Computed values

[r²SCAN] BaCo₂Sn₂ (C2/c): V/N = 24.4 Å³/atom